Simulation summary

- AuCaCu2O12Tc4 (Immm, orthorhombic): r2SCAN+U bulk elastic modulus 223 GPa
- Na2S3Zr (C2/m, monoclinic): hybrid DFT (HSE06) mean atomic volume 21.1 A^3/atom
- ScMg3TiSb4 (C2/c), no spin: r2SCAN+rVV10 theoretical density 5.09 g/cm3, cohesive energy of the solid 3.36 eV per atom, DOS(EF) 0.453 per eV per atom
- Mn2Co4Ga (R-3m): DFT (r2SCAN) heat of formation -0.18 eV per atom